formula	space group	case	theory	remark	result	expt.
Ni-Ag-Sn compound Ni4Ag5Sn3	P3m1, No. 156	-	DFT (PBEsol)	-	average DOS within approximately ±0.4 eV of the Fermi level 0.528 states/eV per atom	-
WTi2SnS8 (tungsten titanium tin sulfide)	C2/m, No. 12	-	MS2	-	average DOS within approximately ±0.4 eV of the Fermi level 0.365 states/eV per atom	-
VPt2NiSi2 (vanadium platinum nickel silicide)	Pmc2_1, No. 26	-	DFT (PBEsol)	-	average DOS within approximately ±0.4 eV of the Fermi level 0.674 states/eV per atom; spin polarization around the Fermi energy 12.71 %; largest single-site spin moment (m_max) 1.330 μB	-
Pt4S3Se3Te2	Pm, No. 6	-	PBE+D3(BJ)	-	average DOS within approximately ±0.4 eV of the Fermi level 0.244 states/eV per atom	-
GeC	Pm	-	DFT (PBE)	-	average DOS within approximately ±0.4 eV of the Fermi level 0.239 states/eV per atom	-
Rh-Co compound RhCo11	Pmm2, No. 25	5 GPa	DFT (LDA)	-	average DOS within approximately ±0.4 eV of the Fermi level 1.285 states/eV per atom; spin polarization around the Fermi energy -7.57 %; largest single-site spin moment (m_max) 1.594 μB	-
Pd-In-Sn compound Pd8In3Sn	P-6m2, No. 187	12 GPa	SCAN	-	average DOS within approximately ±0.4 eV of the Fermi level 0.336 states/eV per atom	-
Bi3Sb3Se4S2	P3m1	-	PBEsol+D3(BJ)	-	average DOS within approximately ±0.4 eV of the Fermi level 0.152 states/eV per atom	-
Sc-Hf-Ir compound Sc3HfIr8	R3m, No. 160	-	DFT (LDA)	-	average DOS within approximately ±0.4 eV of the Fermi level 0.764 states/eV per atom	-
In3Li5O4	C2/m	at 5 GPa	DFT (PBEsol)	-	average DOS within approximately ±0.4 eV of the Fermi level 0.121 states/eV per atom	-
HfZr2Ti3N6 (hafnium zirconium titanium nitride)	C2/m, No. 12	-	DFT (r2SCAN)	-	average DOS within approximately ±0.4 eV of the Fermi level 0.421 states/eV per atom	-
KFe2S6 (potassium iron sulfide)	Fd-3m, No. 227	-	PW91	not the ground state	average DOS within approximately ±0.4 eV of the Fermi level 0.851 states/eV per atom; spin polarization around the Fermi energy -29.65 %; largest single-site spin moment (m_max) 1.678 μB	-
Ta5Ge3 (tantalum germanide)	I4/mcm, No. 140	-	DFT (PBE)	-	average DOS within approximately ±0.4 eV of the Fermi level 0.505 states/eV per atom	-
Eu-Bi compound EuBi3	P4/mmm, No. 123	+1.5% (001) biaxial strain, out-of-plane dimension fixed	DFT (PBEsol)	-	average DOS within approximately ±0.4 eV of the Fermi level 1.168 states/eV per atom; largest single-site spin moment (m_max) 6.812 μB	-
VNbO4 (vanadium niobium oxide)	P2_1/c, No. 14	AFM stacking of FM (001) layers	DFT (PBE)	-	average DOS within approximately ±0.4 eV of the Fermi level 0.536 states/eV per atom; largest single-site spin moment (m_max) 1.516 μB; energy relative to the ferromagnetically initialized configuration 121.3 meV per V atom	-
Nb2CN	Imma	+1% uniaxial strain along [100]	DFT (PBE)	doubtful	average DOS within approximately ±0.4 eV of the Fermi level 0.442 states/eV per atom	-
TiMoSSe3	P3m1, No. 156	-3% (0001) biaxial strain, out-of-plane dimension fixed	PBE+D3(BJ)	-	average DOS within approximately ±0.4 eV of the Fermi level 0.332 states/eV per atom; strain energy per atom 24.14 meV per atom; mean in-plane normal stress in the tension-positive convention -6.511 GPa	-
GeZr2NbO8	P-4m2	-	LAK	doubtful	average DOS within approximately ±0.4 eV of the Fermi level 0.214 states/eV per atom	-
Ga5SbAs6	Pmm2	-	LAK	-	average DOS within approximately ±0.4 eV of the Fermi level 0.142 states/eV per atom	-
CoZn5O6 (cobalt zinc oxide)	P3m1, No. 156	-	DFT (LDA)	doubtful	average DOS within approximately ±0.4 eV of the Fermi level 0.221 states/eV per atom; spin polarization around the Fermi energy -84.89 %	-
V2TaTiC4 (vanadium tantalum titanium carbide)	P2/c, No. 13	biaxially strained by +0.75% in the (100) plane	DFT (r2SCAN)	-	average DOS within approximately ±0.4 eV of the Fermi level 0.417 states/eV per atom; strain energy per atom 2.181 meV per atom; mean in-plane normal stress in the tension-positive convention 4.739 GPa	-
WMo3N4 (tungsten molybdenum nitride)	P3m1, No. 156	-	DFT (r2SCAN)	-	average DOS within approximately ±0.4 eV of the Fermi level 0.353 states/eV per atom	-
PbGe15	P3m1	-	DFT (PBEsol)	-	average DOS within approximately ±0.4 eV of the Fermi level 0.113 states/eV per atom	-
Ta2CrC2 (tantalum chromium carbide)	R-3m, No. 166	NM calculation	DFT (PBEsol)	-	average DOS within approximately ±0.4 eV of the Fermi level 0.852 states/eV per atom; energy relative to the FM-initialized state 147.3 meV per Cr atom	-
Re2SeMoO12	P4mm, No. 99	constrained to the Re2WMoO12 lattice	PBE+U	doubtful	average DOS within approximately ±0.4 eV of the Fermi level 0.116 states/eV per atom	-
WMo3STe7	Pm, No. 6	+4.5% shear deformation between [010] and [001]	r²SCAN+D3(BJ)	-	average DOS within approximately ±0.4 eV of the Fermi level 0.285 states/eV per atom; strain energy per atom 3.547 meV per atom; shearing stress 0.985 GPa	-
TiCoPd3Si10 (titanium cobalt palladium silicide)	R3m, No. 160	-	vdW-DF	-	average DOS within approximately ±0.4 eV of the Fermi level 0.414 states/eV per atom	-
Ta3VS10 (tantalum vanadium sulfide)	P4mm, No. 99	-	revPBE	-	average DOS within approximately ±0.4 eV of the Fermi level 0.453 states/eV per atom; spin polarization around the Fermi energy 25.06 %; largest single-site spin moment (m_max) 0.925 μB	-
TaWMo2Si8 (tantalum tungsten molybdenum silicide)	Pmmm, No. 47	biaxially strained by +1.5% in the (100) plane	DFT (PBEsol)	-	average DOS within approximately ±0.4 eV of the Fermi level 0.217 states/eV per atom; strain energy per atom 7.828 meV per atom; mean in-plane normal stress in the tension-positive convention 6.210 GPa	-
Y-Fe compound YFe2	P6_3/mmc, No. 194	-	DFT (PBE)	-	average DOS within approximately ±0.4 eV of the Fermi level 1.042 states/eV per atom; spin polarization around the Fermi energy -16.83 %; largest single-site spin moment (m_max) 1.784 μB	YFe2 (MgCu2 type, Fd-3m): ordered moment = 1.77 μB (for Fe)
PtCrO2 (platinum chromium oxide)	C2/m, No. 12	+3.6% uniaxial deformation along [001], cell otherwise fixed	DFT (LDA)	-	average DOS within approximately ±0.4 eV of the Fermi level 0.274 states/eV per atom; largest single-site spin moment (m_max) 2.383 μB	-
NbReS2Te2	Pmn21	+2.4% biaxial strain in the (001) plane, other dimensions held	r²SCAN+D3(BJ)	-	average DOS within approximately ±0.4 eV of the Fermi level 0.378 states/eV per atom; strain energy per atom 15.37 meV per atom; mean in-plane normal stress in the tension-positive convention 4.360 GPa	-